GeSi2O6 (C2), +2% biaxial strain in the (001) plane | PBEsol | strain perpendicular to the (001) plane: -0.754 %
NiAs-type ZrTe (P63/mmc) | r2SCAN | lattice constant a: 3.763 angstrom | c: 7.870 angstrom | calculated density: 7.529 g/cm³ | mean nearest-neighbour distance: 2.931 angstrom [experimental value: a = 3.953, c = 6.647 Å (NiAs type)]
SnSiO4 (#4) | rigid-ion Morse (force field) (remark: doubtful: it relaxed to a cell whose proportions differ from the given one's by over 8%) | bulk modulus: 23 GPa
WC-type TaC (P-6m2) | SCAN | electronic DOS in a window of about ±0.2 eV centered on the Fermi energy: 0.768 states/eV per atom | ⟨vF⟩: 3.931 10⁵ m/s